Simulation summary

## C8N2F4 (P212121)
r²SCAN+rVV10 results
CBM effective mass: 4.20 m_0